First-principles data

1. SrLaPdIn intermetallic (F4̄3m, cubic): GGA-PBEsol density of states within about 0.2 eV of the Fermi level 0.766 states/eV per atom, mean Fermi velocity 3.937 10⁵ m/s, shear modulus (Hill average) 5.95 GPa, Young's modulus (Hill average) 17.20 GPa, elastic constant C11 59.21 GPa, elastic constant C12 48.45 GPa
2. α-Al: HSE12s density of states within about 0.2 eV of the Fermi level 0.352 states/eV per atom, mean Fermi velocity 15.86 10⁵ m/s
3. Ca2AgZn (P4/mmm): optB88-vdW density of states within about 0.2 eV of the Fermi level 0.809 states/eV per atom
4. Hf₂Ag intermetallic (I4/mmm, tetragonal): r²SCAN density of states within about 0.2 eV of the Fermi level 0.363 states/eV per atom, mean Fermi velocity 5.028 10⁵ m/s, Drude plasma energy (mean over directions) 3.656 eV, Drude plasma energy (in the basal plane) 3.764 eV, Drude plasma energy (along c) 3.428 eV, resistivity times mean free path, ρλ (mean over directions) 21.14 10⁻¹⁶ Ω m²
5. Pt₃Cu intermetallic (I4/mmm, tetragonal): HSE density of states within about 0.2 eV of the Fermi level 0.918 states/eV per atom
6. CrIr₅ intermetallic (Cmmm, orthorhombic): LDA density of states within about 0.2 eV of the Fermi level 0.851 states/eV per atom, spin polarisation near the Fermi level 15.85 %, largest spin moment on one atom 1.037 μB
7. Y₄MoAl₃ intermetallic (I4/mmm, tetragonal), constrained to the Sc₄MoAl₃ lattice: OFR2 density of states within about 0.2 eV of the Fermi level 0.634 states/eV per atom
8. LaIr3Pt2 (P6/mmm): PBEsol+SOC density of states within about 0.2 eV of the Fermi level 0.854 states/eV per atom
9. NbNi₂ intermetallic (Cmcm, orthorhombic), +1.6% (001) biaxial strain: MN12-SX density of states within about 0.2 eV of the Fermi level 0.387 states/eV per atom
10. Ru₃Al₅ intermetallic (I4mm, tetragonal): rVV10 density of states within about 0.2 eV of the Fermi level 0.350 states/eV per atom
11. Co₂FeSn intermetallic (P4/mmm, tetragonal): r2SCAN+SOC density of states within about 0.2 eV of the Fermi level 0.239 states/eV per atom, largest spin moment on one atom 3.163 μB, largest orbital moment on one atom, in size 0.050 μB
12. Ge1 Si1 Y2 Zr2 (P4mm, tetragonal): r²SCAN density of states within about 0.2 eV of the Fermi level 0.718 states/eV per atom, Drude plasma energy (mean over directions) 2.815 eV, Drude plasma energy (along c) 1.800 eV, resistivity times mean free path, ρλ (mean over directions) 20.86 10⁻¹⁶ Ω m², resistivity times mean free path, ρλ (in the basal plane) 16.51 10⁻¹⁶ Ω m², resistivity times mean free path, ρλ (along c) 44.03 10⁻¹⁶ Ω m²